Simulation summary

When 2H-WS2 (P63/mmc) with Tc on 4.17% of the W sites (7.7×10²⁰ cm⁻³) (bulk layered crystal, periodic array of neutral dopants, at the undoped r2SCAN+rVV10 lattice, site symmetry mm2, no spin-orbit coupling) is calculated with TASK on r²SCAN+rVV10 geometries (remark: not checked against measurements; another form is close in energy, and other methods may prefer it), the calculated mean energy of the majority-spin impurity band in the gap (above the valence band edge) is 0.80 eV, the calculated bottom of the majority-spin impurity band in the gap (above the valence band edge) is 0.63 eV, the calculated top of the majority-spin impurity band in the gap (above the valence band edge) is 0.88 eV, the filling of the majority-spin impurity band in the gap is 100 %, the share on Tc of the majority-spin impurity band in the gap is 34 % and the share on Tc's neighbors of the majority-spin impurity band in the gap is 16 %.

When monoclinic Ga$_{2}$O$_{3}$ (β phase, C2/m) with a substitutional Nb density of 6.3×10²⁰/cm³ (1.67% of the Ga lattice sites) (periodically repeated neutral dopants, site with 6 O neighbors and point symmetry m, r2SCAN lattice constants of the pristine host, no SOC) is calculated with LAK on r²SCAN geometries (remark: not checked against measurements; dopant states pin the Fermi level, so the carrier count is an estimate), the calculated mean energy of the majority-spin impurity band in the gap (above the valence band edge) is 2.86 eV, the calculated bottom of the majority-spin impurity band in the gap (above the valence band edge) is 2.86 eV, the calculated top of the majority-spin impurity band in the gap (above the valence band edge) is 2.87 eV, the filling of the majority-spin impurity band in the gap is 100 %, the share on Nb of the majority-spin impurity band in the gap is 80 % and the share on Nb's neighbors of the majority-spin impurity band in the gap is 9 %.